DFT results

Bi4InSe7 (R-3m) by r2SCAN+rVV10 → net magnetization 0.0 Bohr magnetons per atom